DFT-LDA run on Ti₃SSe₃Te₂ (space group P3m1, trigonal) finished: density of states within about 0.2 eV of the Fermi level = 0.412 states/eV per atom
HISS run on ordered SrRhGe₀.₅Si₀.₅ (space group P4mm, tetragonal) finished: density of states within about 0.2 eV of the Fermi level = 0.410 states/eV per atom